MoNbV2 (space group P4/mmm) by DFT (r2SCAN) => D_calc 8.065 g/cm³, ⟨dNN⟩ 2.668 Å, a 3.088 Å, cell length c 6.278 Å, ⟨dNN⟩ (Mo site, 8-fold coordination) 2.646 Å
ZnLiFrTeSe (space group C2221) by DFT (PBEsol) => directional harmonic mean hole mass ⟨1/mh*⟩⁻¹ 0.420 m_e, VRH shear modulus G 14.46 GPa, Hill Young's modulus EH 36.38 GPa, Poisson's ratio (Hill) 0.258, longitudinal wave velocity of the polycrystalline aggregate 2.750 km s⁻¹
Sr6GeO8 (space group Fm-3m) by DFT (r2SCAN) => mean electronic dielectric constant ε∞ 3.425, static refractive index n(0) averaged over directions 1.851, optical birefringence (extraordinary minus ordinary) 0.000
BeCd3TeS3 (space group R3m) by DFT (r2SCAN) (remark: without LO-TO splitting) => ω_max(Γ) 444 1/cm